Calculated properties

When Ga3AlP2Bi2 (space group R3m) is calculated with GGA-PBEsol, the frequency of the lowest Γ-point optical mode (negative values denote imaginary frequencies) is 25.68 cm^-1.